DFT results

DFT-PBEsol predicts that MoGeSi (I4mm, #107) has an E_form of -0.4 eV per atom.
DFT (LDA) gives Zr2CN (R-3m, #166) a density of states N(E) averaged over approximately EF ± 0.2 eV of 0.261 states/eV per atom and a Fermi-surface average of vF of 7.970 10⁵ m/s.